* ZrVCo2 [Pnma]: r²SCAN mean atomic volume 13.9 Å^3/atom
* Co2PdPt3 [P-3m1]: r²SCAN mean atomic volume 14.1 Å^3/atom